{"formula": "amorphous Ga-Zn-O with Ga:Zn = 2:1", "case": "Ga atom (with a share of the trapped electrons; neighbours O at 1.88, 1.92 and 2.06 Å; nearest metal Zn at 2.41 Å; 2.23 Å from the defect) at an O vacancy (charge 0; the missing O was bonded to 2 Ga and 2 Zn; nearest metals Zn at 2.1 Å, Ga at 2.2 Å, Ga at 2.2 Å, Zn at 2.3 Å and Ga at 3.5 Å)", "xc": "r2SCAN", "remark": "a learned potential made the glass", "s-electron gain inside the atomic sphere vs. the same atom with no defect": 0.15}